DFT results

When a film of rhombohedral trinickel diselenide (10-11) on tetragonal Ba3In2O6(001), fit 2 is calculated with r2SCAN+rVV10 (remark: this method failed a lab check: work of separation), the W_sep is 0.705 J m-2. When a film of orthorhombic platinum silicide (100) on cubic beryllium sulfide (111)B is calculated with r2SCAN+rVV10 (remark: this method failed a lab check: work of separation), the W_sep is 1.89 J m-2. We ran r2SCAN+rVV10 on a film of fcc copper(110) on hexagonal magnesium boron nitride (10-12) (remark: this method failed a lab check: work of separation) and found that its W_sep is 1.58 J m-2. When a film of fcc gold(110) on rhombohedral KNdTe2(10-14) is calculated with r2SCAN+rVV10 (remark: this method failed a lab check: work of separation), the W_sep is 1.06 J m-2. We ran r2SCAN+rVV10 on a film of foordite tin niobate (100) on orthorhombic Sr2Sn(100) and found that its W_sep is 2.09 J m-2, its minimum interfacial distance is 2.45 angstrom and its interface dipole barrier is 1.46 eV. When a film of wurtz-stannite Cu2CdSiSe4(110) on hexagonal zinc oxide (10-10) is calculated with r2SCAN+rVV10, the W_sep is 0.617 J m-2, the minimum interfacial distance is 2.04 angstrom and the interface dipole barrier is -0.209 eV. When Fm-3m Pt(111) on Fm-3m HfO2(111) is calculated with r2SCAN+rVV10 (remark: this method failed a lab check: work of separation), the W_sep is 1.25 J m-2. We ran r2SCAN+rVV10 on P63/mmc Sr(10-11) on Fm-3m CaO(100) (remark: this method failed a lab check: work of separation) and found that its W_sep is 0.435 J m-2.